First-principles data

Compound & Case & Functional & Remark & Result \\
\hline
ferroelectric Pca2_1 Hf$_{0.5}$Zr$_{0.5}$O$_{2}$(001) film sandwiched between N-terminated TiN(111) electrodes under short-circuit conditions & 8 cation planes thick, ordered alloy, rock-salt TiN strained to fit the film, abrupt single-domain model, polarization counted from cubic fluorite, with 1 O added for each outermost cation at its top interface & RPBE on r2SCAN+rVV10 geometries & not checked against measurements; an electrode reconstructed; sensitive to spin; such voltages were far off in lab checks, mostly with the wrong sign & V$_{built}$-in (top-electrode minus bottom-electrode electron barrier, zero electric displacement) -0.18 V \\
amorphous gallium-zinc oxide (2:1 Ga:Zn) & O atom (bonded to 2 Ga and 1 Zn; 3.87 Å from the defect) at an O vacancy with one H 4.1 Å away (charge -1; as H on metal; the missing O was bonded to 2 Ga and 1 Zn; the metals nearest to the vacant site are Zn at 1.3 Å, Ga at 1.4 Å, Ga at 2.5 Å, Ga at 3.3 Å and Ga at 3.7 Å) & DFT-r2SCAN & not checked against measurements; a learned potential made the glass; metals trap two of the electrons; includes a lasting rearrangement of the glass; without the cell's charged background, about 0.2 eV higher per unit of positive charge; with the core hole its sign may differ & initial-state O 1s core-level binding energy shift relative to the O average in the defect-free film -0.02 eV; O 1s binding energy shift in the initial-state approximation, relative to the same atom without the defect 0.26 eV \\
amorphous indium-gallium oxide (2:1 In:Ga) & O atom (neighbours In at 2.07 Å (which has 5 O), In at 2.08 Å (5 O), In at 2.11 Å (6 O)), sample 6, generated by quenching, no defect introduced, smeared by 1 eV, energy axis anchored to the peak position measured for ZnO & r2SCAN with a full core hole & not checked against measurements; a learned potential made the glass & O K-edge absorption intensity at the top of peak 1 of 5 (as a cross section) 1.27 Mb; O K-edge XAS peak cross-section (peak 2 of 5) 0.53 Mb; oxygen K-edge X-ray absorption cross section at peak 3 of 5 0.67 Mb; O K-edge NEXAFS peak height (absolute cross section, 4th of 5 peaks) 0.44 Mb; O K-edge NEXAFS peak height (absolute cross section, 5th of 5 peaks) 0.46 Mb \\
H$_{2}$O* → OH* + H* on Rh(111) already carrying 3.0 × 10¹⁴ CH$_{2}$CHCH$_{2}$/cm² & 1.01 nm² surface supercell & RPBE//rev-vdW-DF2 & - & transition-state energy relative to the adsorbed reactant 1.10 eV; reverse E$_{a}$ relative to isolated adsorbed products 0.69 eV; transition-state energy referenced to the vapour-phase reactant 1.14 eV \\